Simulation summary

formula; symmetry; method; result
monoclinic CH8AsN3O4; P21/c, no. 14; r2SCAN; r²SCAN bandgap excluding SOC 4.63 eV
C5H8BF3N2; P21/m; r2SCAN+rVV10 shifted to the HSE06 gap; "index of refraction along b at a wavelength of 589 nm 1.47; n(589 nm) at 29° from c 1.65; real part of the refractive index at 589 nm with the electric field 44° off the a axis 1.68"
orthorhombic Pb6MoO6(BO3)2; Cmcm, no. 63; r2SCAN+rVV10; "C44 28.0 GPa; C55 5.6 GPa; C66 10.1 GPa"
rhombohedral HfTi4S8; R-3m, no. 166; r2SCAN; bulk modulus K 75 GPa
Zr2Ag; C2/m; r2SCAN; ρλ along the worst axis 23.4 ×10⁻¹⁶ Ω m²
tetragonal La4Sn2N; I4/mmm, no. 139; r2SCAN; "CIELAB lightness L* 69; CIE a* 1; CIELAB yellow-blue coordinate b* 0.00; chroma C* 1"
Zr6In2S; Fm-3m; r2SCAN; "C11 142 GPa; C12 85.9 GPa; C44 51.2 GPa"
SrBi3CuS6; Pmc21; r2SCAN; "mean Bader effective charge QB of Sr 1.54 e; mean Bader effective charge QB of Bi 1.36 e; mean Bader effective charge QB of Cu 0.47 e; mean Bader effective charge QB of S -1.02 e"
cubic CaCoH3; Pm-3m, no. 221; HSE06; calculated band gap Eg 3.67 eV
tetragonal MgRu2Al3; P4/mmm, no. 123; r2SCAN; "real part ε1 of the complex permittivity for 633 nm light 9.5; imaginary part of the dielectric function at 633 nm 19"
orthorhombic La2Pd2Au; Cmmm, no. 65; r2SCAN; electronic density of states N(EF) with SO coupling 0.68 per eV per atom
orthorhombic ScNbPt2Sn2; Pmn21, no. 31; r2SCAN; "electron effective mass for density of states calculations 1.3 m_e; effective density of states at the conduction band edge at 300 K 3.7e+19 cm⁻³; splitting between the lowest and second-lowest conduction bands 0.00 eV; effective mass of a hole (m*h) 0.86 m_e; m*_DOS,h 1.1 m_e; 300 K effective density of valence-band states NV 3e+19 cm⁻³"